Formula	System	Method	Remark	Result
bare SrO-terminated tetragonal SrTiO<sub>3</sub>(001)	etch step SF4(g) → F (on 2 Sr) + F (on 3 Sr and 1 Ti) + SF2 (on 2 O and 2 Sr), with the surface's Ti-O, Sr-O and Sr-O parted (SF4 breaking its S-F bond), 1.21 nm² cell	ωB97M-V//r2SCAN+rVV10	not checked against measurements; the path starts from an adduct; the saddle covers only a later part of the step; the saddle covers only part of the step	reverse barrier 2.11 eV
AlN(10-10) surface with one OH on every surface Al atom and one H on every surface N atom	etch step *Al + *OH + HF(g) + NH3(g) → *Al-F + H2O(g) + NH3(g) (HF turning OH into H2O, with NH3 as the proton's relay), 0.93 nm² cell	r2SCAN+rVV10	not checked against measurements; a higher saddle may lie on the way; the saddle covers only a later part of the step; the saddle covers only part of the step; the surface is metastable, as it has a lower form	reverse activation energy relative to the adsorbed products 0.51 eV
Ge(111), with one H on each top Ge atom	etch step (*Ge)SiBr3 + Br(g) → *Ge• + SiBr4(g) (Br• breaking the last Si-Ge back bond, from the Si side), 1.25 nm² cell	r2SCAN+rVV10	this method missed its lab check on barriers; a barrierless path may exist; its electronic state is in doubt; semilocal DFT tends to lower or remove radicals' barriers	reverse activation energy from the adsorbed products 1.10 eV; effective barrier including desorption, defined as the largest rise from any state to a later state 0.32 eV
N_3≡Si• dangling bond near the interface of SiO<sub>2</sub> on Si<sub>3</sub>N<sub>4</sub>	2.0 Å into the amorphous Si3N4 from interface 1, total charge +1, reaction: Si-H → bare Si + H on a nearby anion	r²SCAN	one path at one site in one model; not checked against measurements	reverse barrier 0.47 eV
V_O near the SiO<sub>2</sub>/GaN interface on the polar faces of GaN	3.0 Å into the amorphous SiO2 from interface 1, the Ga face, (0001), of GaN against SiO2, total charge +1, reaction: Si-H-Si → Si-Si + H on a nearby anion	HISS	one path at one site in one model; the products have a lower arrangement; not checked against measurements	reverse barrier 1.84 eV; energy difference between final and initial states, E<sub>f</sub> − E<sub>i</sub> 0.68 eV
a C dangling bond (backed by three Si) near the interface of SiO2 on the polar faces of 4H-SiC (model 3)	0.7 Å into the 4H-SiC from interface 2, the C face, (000-1), of 4H-SiC against SiO2, total charge 0, reaction: C• + H2 → C-H + H	r²SCAN	one path at one site in one model; the same calculation in HSE06 missed its lab check	reverse barrier 0.15 eV; energy difference between final and initial states, E<sub>f</sub> − E<sub>i</sub> 0.15 eV
germanium dangling bond back-bonded to three germanium atoms near the interface of Al<sub>2</sub>O<sub>3</sub> with Ge(001)	0.7 Å into the Ge from interface 1, the upper (001) face of Ge against Al2O3, total charge 0, reaction: among the atoms of Ge• + HCl, a step that breaks Ge-Ge, O-H and O-Al and forms Ge-H and Ge-Cl	r²SCAN	one path at one site in one model; a more direct path may be much lower; not checked against measurements	reverse barrier 0.48 eV
a Ga dangling bond (backed by three As) near the interface of HfO2 on GaAs(110)	1.0 Å into the GaAs from interface 2, the lower (110) face of GaAs against HfO2, total charge 0, reaction: Ga• + NH3 → Ga-NH2 + H	RPBE	one path at one site in one model; the released atom ends up bonded, not free; not checked against measurements	reverse barrier 0.77 eV
hydroxylated m-ZrO<sub>2</sub>(-111) with 2.3 terminal OH, 2.3 bridging OH and 2.3 H<sub>2</sub>O per nm²	reaction O-H* + Si2Cl6 → O-Si(SiCl3)Cl2* + HCl (first ligand exchange; SiCl3 = trichlorosilyl), 1.33 nm² cell	rev-vdW-DF2//r2SCAN+rVV10	r2SCAN+rVV10 missed its lab check on barriers; a higher saddle may lie on the way; other bonds change too; the saddle covers only a later part of the step; the saddle covers only part of the step	reverse activation energy relative to the adsorbed products 0.05 eV
near-interface Si dangling bond with two O and one Si back-bonds at SiO<sub>2</sub> on Si(110)	1.4 Å into the amorphous SiO2 from interface 1, total charge 0, reaction: Si-F + H2O → Si-OH + HF	HISS	one path at one site in one model; a route with other bond changes is lower; the products have a lower arrangement; not checked against measurements	reverse barrier 0.89 eV
amorphous SiO2 with 4.1 OH per nm²	etch step (*O)3Si(OH) + HF(g) → (*O)2SiF(OH) + *OH (HF breaking the Si-O back bond, with a neighbouring group of the surface as the proton's relay), at a site where one Si atom starts bonded to O at 1.60, O at 1.63, O at 1.64, O at 1.64 Å, 1.45 nm² cell	RPBE//r2SCAN+rVV10	r2SCAN+rVV10 missed its lab check on barriers; a higher saddle may lie on the way; a lower path may exist; one patch of a glass that a learned potential made; one site of one small amorphous model; the saddle covers only a later part of the step; the saddle covers only part of the step; the surface is metastable, as it has a lower form	reverse barrier 1.95 eV
an N dangling bond (backed by three Ga) near the interface of Al2SiO5 on GaN(0001)	1.1 Å into the GaN from interface 2, the N face, (000-1), of GaN against Al2SiO5, total charge +1, reaction: among the atoms of N-H + H on an anion, a step that breaks N-H and O-H and forms N-H and O-H	r²SCAN	one path at one site in one model; a more direct path may be much lower; not checked against measurements	reverse barrier 1.74 eV
silicon dangling bond backed by two Si and one Ge near the interface of HfO<sub>2</sub>/SiO<sub>2</sub> on Si<sub>0.75</sub>Ge<sub>0.25</sub>(001) biaxially strained to Si	0.4 Å into the Si0.75Ge0.25 from interface 1, the upper (001) face of Si0.75Ge0.25 against SiO2, total charge 0, reaction: Si-H + H2O → Si-OH + H2	HSE06	one path at one site in one model; the products have a lower arrangement; not checked against measurements	reverse barrier 1.45 eV
(0001) face of beta-Si<sub>3</sub>N<sub>4</sub> carrying 6.0 NH<sub>2</sub> and 6.0 NH groups per square nanometer	etch step (*N)2(*NH)Ti(NH2) + HF(g) → (*N)2(*NH)TiF + NH3(g) (HF replacing NH2; Ti in place of the reacting Si atom), 1.50 nm² cell	HSE06-D3(BJ)//r2SCAN+rVV10	r2SCAN+rVV10 missed its lab check on barriers; a higher saddle may lie on the way; the saddle covers only a later part of the step; the saddle covers only part of the step	reverse activation energy relative to the adsorbed products 0.29 eV
Si dangling bond back-bonded to one Ge, one O and one Si near the interface of HfO<sub>2</sub>/SiO<sub>2</sub> on Si<sub>0.5</sub>Ge<sub>0.5</sub>(001) pseudomorphically strained to Si	0.4 Å into the Si0.5Ge0.5 from interface 4, the lower (001) face of Si0.5Ge0.5 against SiO2, total charge 0, reaction: among the atoms of Si• + HF, a step that breaks Hf-F and forms Si-F	HSE06	one path at one site in one model; a more direct path may be much lower; the products have a lower arrangement; not checked against measurements	reverse barrier 0.78 eV
otherwise H-passivated 4H-SiC (11-20) surface	reaction CH3* + H* → CH2* + H2(g) (elimination from an adsorbed fragment; the group's H leaves with the other site's H) at two bonded surface atoms (Si-CH3 and C-H), 1.07 nm² cell	HSE06-D3(BJ)//r2SCAN+rVV10	not checked against measurements; the path's product lies well above the lowest	reverse activation energy relative to the adsorbed products 0.39 eV